Crystal	Case	Method	Remark	Quadrupole coupling C_Q of ⁷¹Ga [MHz]	Field-gradient asymmetry η
In-Ga-O in the amorphous phase (In:Ga at. ratio 1:5)	Ga atom (bonded to 4 O; 3.41 Å from the defect) (the lower in coupling of 2 such) at an O vacancy with two H 4.0 and 5.8 Å away (charge +2; as one H on metal and a hydroxyl; the missing O was bonded to 3 Ga; the metals nearest to the vacant site are Ga at 2.1 Å, Ga at 2.2 Å, Ga at 2.6 Å, Ga at 2.8 Å and Ga at 3.0 Å)	DFT (r2SCAN)	such values missed their lab check; a learned potential made the glass; includes a lasting rearrangement of the glass	-23.3	0.59